Crystal & Symmetry & Functional & Remark & Maximum zone-center phonon frequency (no LO-TO splitting) [1/cm] \\
\hline
BaMnRuP$_2$ & I-4m2, no. 119 & SevenNet-l3i5 (machine-learned potential) & without LO-TO splitting & 391 \\